compound, method, remark, result
gas-phase reaction CuMe → Cu + Me, a collision-limit estimate on ωB97M(2)//PBE0-D3(BJ), not checked against measurements, log10 of an upper bound on the high-pressure rate constant in s⁻¹ (200 °C) -11.3; log10 of an upper bound on the high-pressure rate constant in s⁻¹ (300 °C) -6.5; log10 of an upper bound on the high-pressure rate constant in s⁻¹ (400 °C) -3.2
gas-phase reaction W(CO)5 → W(CO)4 + CO, a collision-limit estimate on CCSD(T)//PBE0-D3(BJ), not checked against measurements, log10 of an upper bound on the high-pressure rate constant in s⁻¹ (200 °C) -1.1; log10 of an upper bound on the high-pressure rate constant in s⁻¹ (300 °C) 2.3; log10 of an upper bound on the high-pressure rate constant in s⁻¹ (400 °C) 4.6
gas-phase reaction BMe2(OPh) → BMe2 + OPh, a collision-limit estimate on ωB97M-V//PBE0-D3(BJ), not checked against measurements, log10 of an upper bound on the high-pressure rate constant in s⁻¹ (200 °C) -35.5; log10 of an upper bound on the high-pressure rate constant in s⁻¹ (300 °C) -25.9; log10 of an upper bound on the high-pressure rate constant in s⁻¹ (400 °C) -19.1
the gas-phase reaction W(NMe2)6 → W(NMe2)5 + NMe2, a collision-limit estimate on ωB97M-V//PBE0-D3(BJ), not checked against measurements, log10 of an upper bound on the high-pressure rate constant in s⁻¹ (200 °C) -1.3; log10 of an upper bound on the high-pressure rate constant in s⁻¹ (300 °C) 2.7; log10 of an upper bound on the high-pressure rate constant in s⁻¹ (400 °C) 5.4
gas-phase reaction Nb(iBu)Cl4 → NbCl4 + iBu, a collision-limit estimate on ωB97M-V//PBE0-D3(BJ), not checked against measurements, log10 of an upper bound on the high-pressure rate constant in s⁻¹ (200 °C) 4.0; log10 of an upper bound on the high-pressure rate constant in s⁻¹ (300 °C) 6.9; log10 of an upper bound on the high-pressure rate constant in s⁻¹ (400 °C) 8.9
gas-phase reaction BMe2(tBu) → BMe2 + tBu, a collision-limit estimate on r2SCAN-D4//PBE0-D3(BJ), not checked against measurements, log10 of an upper bound on the high-pressure rate constant in s⁻¹ (200 °C) -18.0; log10 of an upper bound on the high-pressure rate constant in s⁻¹ (300 °C) -11.3; log10 of an upper bound on the high-pressure rate constant in s⁻¹ (400 °C) -6.7
the gas-phase reaction LaCp2Cl → LaCp2 + Cl, a collision-limit estimate on CCSD(T)//PBE0-D3(BJ), not checked against measurements; a large T1 diagnostic, log10 of an upper bound on the high-pressure rate constant in s⁻¹ (200 °C) -42.6; log10 of an upper bound on the high-pressure rate constant in s⁻¹ (300 °C) -32.5; log10 of an upper bound on the high-pressure rate constant in s⁻¹ (400 °C) -25.3
gas-phase reaction TiI2 → TiI + I, a collision-limit estimate on PBE0-D3(BJ), not checked against measurements, log10 of an upper bound on the high-pressure rate constant in s⁻¹ (200 °C) -21.4; log10 of an upper bound on the high-pressure rate constant in s⁻¹ (300 °C) -14.8; log10 of an upper bound on the high-pressure rate constant in s⁻¹ (400 °C) -10.2
gas-phase reaction Ir(allyl)(CO)3 → Ir(allyl)(CO)2 + CO, a collision-limit estimate on PBE0-D3(BJ), not checked against measurements, log10 of an upper bound on the high-pressure rate constant in s⁻¹ (200 °C) 8.4; log10 of an upper bound on the high-pressure rate constant in s⁻¹ (300 °C) 10.1; log10 of an upper bound on the high-pressure rate constant in s⁻¹ (400 °C) 11.2
gas-phase reaction AlCl2 → AlCl + Cl, a collision-limit estimate on r2SCAN-D4//PBE0-D3(BJ), not checked against measurements, log10 of an upper bound on the high-pressure rate constant in s⁻¹ (200 °C) -20.7; log10 of an upper bound on the high-pressure rate constant in s⁻¹ (300 °C) -14.4; log10 of an upper bound on the high-pressure rate constant in s⁻¹ (400 °C) -10.0
gas-phase reaction WEt5 → WEt4 + Et, a collision-limit estimate on r2SCAN-D4//PBE0-D3(BJ), not checked against measurements, log10 of an upper bound on the high-pressure rate constant in s⁻¹ (200 °C) 5.4; log10 of an upper bound on the high-pressure rate constant in s⁻¹ (300 °C) 8.0; log10 of an upper bound on the high-pressure rate constant in s⁻¹ (400 °C) 9.7
gas-phase reaction OsO2 → OsO + O, a collision-limit estimate on r2SCAN-D4//PBE0-D3(BJ), not checked against measurements; spin-orbit coupling is treated only roughly; a ground state's spin is unsure, log10 of an upper bound on the high-pressure rate constant in s⁻¹ (200 °C) -54.7; log10 of an upper bound on the high-pressure rate constant in s⁻¹ (300 °C) -42.3; log10 of an upper bound on the high-pressure rate constant in s⁻¹ (400 °C) -33.6
gas-phase reaction [Sr(OEt)2]2 → 2 Sr(OEt)2, a collision-limit estimate on ωB97M(2)//PBE0-D3(BJ), not checked against measurements, log10 of an upper bound on the high-pressure rate constant in s⁻¹ (200 °C) -6.8; log10 of an upper bound on the high-pressure rate constant in s⁻¹ (300 °C) -2.0; log10 of an upper bound on the high-pressure rate constant in s⁻¹ (400 °C) 1.4
the gas-phase reaction SiH2(NEt2)2 → SiH2(NEt2) + NEt2, a collision-limit estimate on CCSD(T)//PBE0-D3(BJ), not checked against measurements, log10 of an upper bound on the high-pressure rate constant in s⁻¹ (200 °C) -22.2; log10 of an upper bound on the high-pressure rate constant in s⁻¹ (300 °C) -14.7; log10 of an upper bound on the high-pressure rate constant in s⁻¹ (400 °C) -9.4
the gas-phase reaction [Ti(NHMe)4]2 → 2 Ti(NHMe)4, a collision-limit estimate on ωB97M-V//PBE0-D3(BJ), not checked against measurements, log10 of an upper bound on the high-pressure rate constant in s⁻¹ (200 °C) 11.2
gas-phase reaction SnH3(OtBu) → SnH3 + OtBu, a collision-limit estimate on PBE0-D3(BJ), not checked against measurements, log10 of an upper bound on the high-pressure rate constant in s⁻¹ (200 °C) -15.7; log10 of an upper bound on the high-pressure rate constant in s⁻¹ (300 °C) -9.8; log10 of an upper bound on the high-pressure rate constant in s⁻¹ (400 °C) -5.6
gas-phase reaction Ti(SiH3)Cl3 → TiCl3 + SiH3, a collision-limit estimate on ωB97M-V//PBE0-D3(BJ), not checked against measurements, log10 of an upper bound on the high-pressure rate constant in s⁻¹ (200 °C) 1.0; log10 of an upper bound on the high-pressure rate constant in s⁻¹ (300 °C) 3.9; log10 of an upper bound on the high-pressure rate constant in s⁻¹ (400 °C) 6.0
gas-phase reaction PCl2 → PCl + Cl, a collision-limit estimate on ωB97M-V//PBE0-D3(BJ), not checked against measurements, log10 of an upper bound on the high-pressure rate constant in s⁻¹ (200 °C) -20.7; log10 of an upper bound on the high-pressure rate constant in s⁻¹ (300 °C) -14.4; log10 of an upper bound on the high-pressure rate constant in s⁻¹ (400 °C) -9.9
gas-phase reaction BiCl3 → BiCl2 + Cl, a collision-limit estimate on CCSD(T)//PBE0-D3(BJ), not checked against measurements, log10 of an upper bound on the high-pressure rate constant in s⁻¹ (200 °C) -15.1; log10 of an upper bound on the high-pressure rate constant in s⁻¹ (300 °C) -9.5; log10 of an upper bound on the high-pressure rate constant in s⁻¹ (400 °C) -5.6
the gas-phase reaction InBr → In + Br, a collision-limit estimate on CCSD(T)//PBE0-D3(BJ), not checked against measurements; spin-orbit coupling is treated only roughly, log10 of an upper bound on the high-pressure rate constant in s⁻¹ (200 °C) -26.5; log10 of an upper bound on the high-pressure rate constant in s⁻¹ (300 °C) -19.4; log10 of an upper bound on the high-pressure rate constant in s⁻¹ (400 °C) -14.4
gas-phase reaction SeMe(OMe) → SeMe + OMe, a collision-limit estimate on r2SCAN-D4//PBE0-D3(BJ), not checked against measurements, log10 of an upper bound on the high-pressure rate constant in s⁻¹ (200 °C) -4.4; log10 of an upper bound on the high-pressure rate constant in s⁻¹ (300 °C) -0.6; log10 of an upper bound on the high-pressure rate constant in s⁻¹ (400 °C) 2.2
gas-phase reaction AlCl2(OAc) → AlCl2 + OAc, a collision-limit estimate on ωB97M-V//PBE0-D3(BJ), not checked against measurements, log10 of an upper bound on the high-pressure rate constant in s⁻¹ (200 °C) -44.9; log10 of an upper bound on the high-pressure rate constant in s⁻¹ (300 °C) -33.6; log10 of an upper bound on the high-pressure rate constant in s⁻¹ (400 °C) -25.7
the gas-phase reaction Nb(iPr)Cl4 → NbCl4 + iPr, a collision-limit estimate on r2SCAN-D4//PBE0-D3(BJ), not checked against measurements, log10 of an upper bound on the high-pressure rate constant in s⁻¹ (200 °C) 4.9; log10 of an upper bound on the high-pressure rate constant in s⁻¹ (300 °C) 7.4; log10 of an upper bound on the high-pressure rate constant in s⁻¹ (400 °C) 9.2
the gas-phase reaction BCl(OH)2 → BCl(OH) + OH, a collision-limit estimate on r2SCAN-D4//PBE0-D3(BJ), not checked against measurements, log10 of an upper bound on the high-pressure rate constant in s⁻¹ (200 °C) -46.3; log10 of an upper bound on the high-pressure rate constant in s⁻¹ (300 °C) -34.9; log10 of an upper bound on the high-pressure rate constant in s⁻¹ (400 °C) -27.0